First-principles data

r2SCAN predicts that CaMg2Sn3 (space group Cmmm, orthorhombic) has a resistivity × MFP, worst axis of 17.5 ×10⁻¹⁶ Ω m².
r2SCAN predicts that Mg3NiIn3Ge2 (space group P-62m, hexagonal) has a R(450 nm) of 59 %, a R(550 nm) of 65 %, a R(633 nm) of 66 % and a R(650 nm) of 67 %.
r2SCAN gives CaLaCuGe3 (space group Fmmm, orthorhombic) a Ca-site Vzz of 0.28 ×10²¹ V/m², an EFG asymmetry parameter η at the Ca site of 0.09, a Ca NQCC (absolute value) of 0.274 MHz, a highest pure quadrupole resonance frequency of calcium of 0.059 MHz, a La-site Vzz of -2.05 ×10²¹ V/m² and an EFG asymmetry parameter η at the La site of 0.12.
HSE06 predicts that RbCaUCl6 (space group P-31c) has a calculated energy band gap of 3.37 eV.
r2SCAN predicts that La7Al (space group Fm-3m, cubic) has an ε′(633 nm) of -19 and an optical dielectric constant (imaginary part, 633 nm) of 27.
r2SCAN predicts that La8Rh5Ag (space group I-4, tetragonal) has a modulus of rigidity (G) of 15.3 GPa, an elastic modulus (E) of 42.0 GPa, a Poisson ratio of 0.38, a density of 7.69 g/cc, a bulk modulus of 56.7 GPa and a universal anisotropy index A^U of 0.83.
r2SCAN gives Al3Cm3Si3O12N2 (space group C2) an average electron effective mass of 14.00 mₑ.
r2SCAN gives Y2Ni2In (space group Cmmm) a modulus of rigidity (G) of 39.4 GPa, an elastic modulus (E) of 102 GPa, a Poisson ratio of 0.30, a density of 6.70 g/cc, a bulk modulus of 83.7 GPa and a universal anisotropy index A^U of 0.75.
r2SCAN gives Ta3NiAl2N (space group Fd-3m, cubic) a Fermi-level DOS projected onto Ta 5d orbitals (per eV per Ta atom) of 0.60, a Fermi-level DOS projected onto Ni 3d orbitals (per eV per Ni atom) of 0.63, a Fermi-level DOS projected onto Al 3p orbitals (per eV per Al atom) of 0.11 and a Fermi-level DOS projected onto N 2p orbitals (per eV per N atom) of 0.15.
r2SCAN gives Sr3Zn4Ge4 (space group Immm, orthorhombic) a mean Sr Bader volume of 19.5 Å3, a mean Zn Bader volume of 19.2 Å3 and a mean Ge Bader volume of 27.6 Å3.
r2SCAN gives La5Sn2Ge2 (space group Cmce, orthorhombic) a formation energy per atom of -0.91 eV atom⁻¹.
r2SCAN predicts that Ga12Al6Sn (space group R-3m, rhombohedral) has a width of the hyperbolic region of 0.00 eV and an average imaginary part of the interband relative permittivity (800–2500 nm) of 120.
r2SCAN predicts that Rb3NaIrO4 (space group C2/c, monoclinic) has a cohesive energy including spin-orbit coupling of 3.72 eV atom⁻¹.
r2SCAN gives HfIrPtZn (space group F-43m, cubic) a mean Hf Bader volume of 11.6 Å3, a mean Ir Bader volume of 20.7 Å3, a mean Pt Bader volume of 20.1 Å3 and a mean Zn Bader volume of 11.1 Å3.
r²SCAN+rVV10 predicts that Ag2MnGeSe4 (space group Pmn21) has a shortest Ge–Se distance of 2.36 angstrom, a shortest Mn–Se distance of 2.50 angstrom and a shortest Ag–Se distance of 2.59 angstrom.
r2SCAN gives La2Pd5Cu5 (space group Pmmm) a 11 component of the elastic stiffness tensor in Voigt notation of 222 GPa, a 12 component of the elastic stiffness tensor in Voigt notation of 84.8 GPa, a 13 component of the elastic stiffness tensor in Voigt notation of 86.5 GPa, a 22 component of the elastic stiffness tensor in Voigt notation of 180 GPa, a 23 component of the elastic stiffness tensor in Voigt notation of 105 GPa and a 33 component of the elastic stiffness tensor in Voigt notation of 180 GPa.
r2SCAN predicts that Mg14NiSn (space group P-6m2, hexagonal) has an interband contribution to ε2 at 0.5 eV of 149, an interband contribution to ε2 at 0.75 eV of 87, an interband contribution to ε2 at 1 eV of 65, an interband contribution to ε2 at 1.25 eV of 54, an interband contribution to ε2 at 1.5 eV of 44 and an interband contribution to ε2 at 2 eV of 21.
r²SCAN+rVV10 gives C2H7N (space group P2_1/c, monoclinic) (remark: elastically unstable) a 46 component of the elastic stiffness tensor in Voigt notation of -4.9 GPa.
r²SCAN+rVV10 predicts that CH2O2·HF (space group Pnma, orthorhombic) has an atomic volume of 8.8 Å³ per atom.
r2SCAN gives TiPt5Ga (space group P4/mmm, tetragonal) a gallium 4p occupation number per atom of 2.4 and an EF-referenced center of mass of the occupied Ga 4p partial DOS of -3.85 eV.
r²SCAN+rVV10 predicts that Ba2CuAg3Sb4 (space group P-4m2, tetragonal) has an average QTAIM charge of Ba of 1.31 e, an average QTAIM charge of Cu of 0.00 e, an average QTAIM charge of Ag of -0.27 e and an average QTAIM charge of Sb of -0.45 e.
r2SCAN gives Au2InBi (space group Pm, monoclinic) a gold 5d occupation number per atom of 9.6, an EF-referenced center of mass of the occupied Au 5d partial DOS of -4.77 eV, an indium 5s occupation number per atom of 1.5, an EF-referenced center of mass of the occupied In 5s partial DOS of -5.01 eV, an indium 5p occupation number per atom of 1.9 and an EF-referenced center of mass of the occupied In 5p partial DOS of -3.60 eV.
r²SCAN+rVV10 gives La2ZnS4 (space group Pnma) an electron effective mass along b of 0.82 mₑ, a me* along c of 0.84 mₑ and an electron effective mass me* along the a direction of 6.4 mₑ.
r2SCAN gives Mg2InGa5 (space group Pbam, orthorhombic) a mean Mg Bader volume of 6.6 Å3, a mean In Bader volume of 25.3 Å3 and a mean Ga Bader volume of 22.6 Å3.
r2SCAN predicts that La12Ga6C (space group R-3, rhombohedral) has a magnetic moment of 0.06 Bohr magnetons per atom.
r2SCAN predicts that Sc6Fe2Ga (space group Immm, orthorhombic) has a gallium 4p occupation number per atom of 2.9 and an EF-referenced center of mass of the occupied Ga 4p partial DOS of -1.91 eV.
r²SCAN+U predicts that Ni3(PO4)(P2O7) (space group P2_1/c, monoclinic) has a b-axis hole mass mh,b of 5.7 mₑ, an effective mass of holes at 9° to the a-axis of 35 mₑ and an effective mass of holes at 9° to the ab-plane normal of 38 mₑ.
r2SCAN gives Y3NiGa5 (space group P-62m, hexagonal) a ħω_p of 2.69 eV, a √⟨v_F²⟩ of 4.53 ×10⁵ m/s, a λ × ρ0 of 32.7 ×10⁻¹⁶ Ω m², a minimum unscreened plasma frequency of 2.49 eV, a highest plasma frequency ωp in any direction of 2.78 eV and a figure of merit ρλ along the optimal transport axis of 32.0 ×10⁻¹⁶ Ω m².
r²SCAN+rVV10 predicts that NH4AuBr3 (space group Pmc2_1, orthorhombic) has a formation energy per atom of -0.47 eV atom⁻¹.
r2SCAN gives Ta4SnC2As (space group P-6m2, hexagonal) a CIELAB lightness L* of 77, a CIELAB red-green coordinate a* of 1, a b* of 2 and a CIELAB chroma C* of 2.
r2SCAN gives CaPtZn (space group Pnma, orthorhombic) a modulus of rigidity (G) of 31.0 GPa, an elastic modulus (E) of 83.2 GPa, a Poisson ratio of 0.34, a density of 8.47 g/cc, a bulk modulus of 86.5 GPa and a universal anisotropy index A^U of 0.58.
r2SCAN predicts that Cm3NbO7 (space group Cmcm, orthorhombic) has an E_hull of 8 meV per atom, an atomisation energy per atom of 6.83 eV atom⁻¹, a density of 10.01 g/cc, a total magnetization of 0.00 μB per formula unit and a formation energy per atom including spin-orbit coupling of -3.388 eV atom⁻¹.